Computed values

## a-InGaZnO4 (low density, 5.53 g/cc), Ga atom (bonded to 5 O; 3.26 Å from the defect) at an O vacancy (charge +2; the missing O was bonded to 3 In and 1 Ga; nearest metals Ga at 2.1 Å, In at 2.3 Å, In at 2.6 Å, In at 2.6 Å and Ga at 3.3 Å)
r2SCAN results
remark: not checked against measurements; a learned potential made the glass; includes a lasting rearrangement of the glass; without the cell's charged background, about 0.2 eV higher per unit of positive charge; with the core hole its sign may differ
Ga 1s XPS binding energy shift (initial-state approximation) referenced to the mean of all Ga sites in the defect-free film: 0.35 eV
initial-state ΔBE(Ga 1s) vs. the same atom without the defect: 0.15 eV